GFN1-xTB (tight binding) run on ordered In0.5Ga0.5N in P3m1, +1% biaxial strain in the (10-10) plane finished: volume = 15.2 Å³/atom
DFT (LDA) run on CuSbBr4 in P2/m finished: volume = 26.2 Å³/atom
AM05 run on Rh3PtNi2Al6 in P4mm, -0.75% biaxial strain in the (001) plane finished: volume = 12.8 Å³/atom
PET-MAD-S 1.6 (machine-learned potential) run on RbBr3 in I4/mmm finished: volume = 34.9 Å³/atom